With r²SCAN, we obtain for the Ru-Pt compound RuPt [P4/nmm] an a of 2.712 angstrom and a unit cell dimension c of 7.822 angstrom.
Calculations on the neutral V_C defect in Mo3NbC2N2 [P-6m2] (calculated in a cell of 32 atoms) with optPBE-vdW yield a DOS within ~0.4 eV of EF of 0.346 states/eV per atom.
With PET-OMAD-S (machine-learned potential), we obtain for the Ti_Zr defect in Al3Au2RhZrHf2 [Amm2] (site fraction 1/4) a substitutional energy of 0.6 eV.
Calculations on the Ru-Co-Ni-Ag compound RuCo3NiAg3 [P1] with r²SCAN (remark: doubtful) yield a volume of 14 Å3/atom.
With rev-vdW-DF2, we obtain for the neutral Te_S defect (next to 1 Sn and 2 Te) in a sheet of SnTeS4 (36 atoms per supercell, pure elements as reference) (remark: doubtful: it includes the strain energy of another functional's geometry) an energy of formation of 0.4 eV.
Calculations on substitutional vanadium on the Mn site in MnB (manganese monoboride) [I4_1/amd] (site fraction 1/16) with PET-OMat-S (machine-learned potential) yield a substitutional energy of -0.4 eV.
With r²SCAN, we obtain for the (0001) surface of Au2AgZn4 [R-3m] (20.7 Å film) a DOS within ~0.2 eV of EF of 0.265 states/eV per atom.
Calculations on perovskite potassium vanadium trifluoride [Pm-3m] with r²SCAN (remark: not the ground state) yield a maximum local spin moment of 2.417 μB.
With PET-OMat-S (machine-learned potential), we obtain for the Nb-Mo-Rh compound Nb6Mo5Rh [Immm] (remark: without LO-TO splitting) a highest Γ-point phonon frequency of 244 cm^-1.
With r2SCAN+SOC, we obtain for the titanium molybdenum carbide Ti3Mo2C5 [C2/m] a DOS within ~0.4 eV of EF of 0.363 states/eV per atom.
Calculations on a (100) slab of Y-Ir-Ni-Al compound Y2IrNiAl [Imm2] (6.2 Å thick film) with r²SCAN yield a computed bandgap of 0.0 eV.
Calculations on the neutral V_Nb defect (next to 3 Nb and 5 Ru) in Nb-Ru compound Nb2Ru [P-3m1] (54-atom supercell, Ru-rich conditions) with OFR2 (remark: doubtful: it includes the strain energy of another functional's geometry) yield an energy of formation of 2.8 eV.
Calculations on RbCaCl3 [P4/mbm] with PET-MAD-S 1.6 (machine-learned potential) yield a volume of 30 Å3/atom.
With HISS, we obtain for the B_C defect in zirconium gold carbide Zr2AuC [P6_3/mmc] (site fraction 1/8) a DOS within ~0.4 eV of EF of 0.562 states/eV per atom.
Calculations on a (10-10) slab of molybdenum chromium ruthenium nitride Mo2CrRuN4 [P-3m1] (4.9 Å thick film) with HSE06 yield a WF of 4.9 eV.
Calculations on Mn2GeI6 [P-31m] with PBEsol+SOC (remark: not the ground state) yield a maximum local spin moment of 4.338 μB and a maximum absolute site-resolved orbital moment m_orb of 0.027 μB.